According to r²SCAN+rVV10, the etch step COF2(g) → COF (on 1 As) + F (on 1 In) (COF2 breaking its C-F bond) on bare In0.5Ga0.5As(110) (1.46 nm² cell) (remark: the alloy is an ordered stand-in; the saddle covers only a later part of the step) has a scissile F–C bond length in the transition structure of 1.69 Å.